| formula | symmetry | theory | wavelength (dip in reflectance) [nm] | reflectance (dip in reflectance) [%] |
|---|---|---|---|---|
| La3TiAs5 | P63/mcm | r2SCAN meta-GGA | 430 | 39 |
| vanadium | Fddd | r2SCAN meta-GGA | 420 | 57 |
| Nb2RhTe4 | C2/m | r2SCAN meta-GGA | 650 | 43 |
| Ga3PdSc3Si2 | P-62m | r2SCAN meta-GGA | 520 | 49 |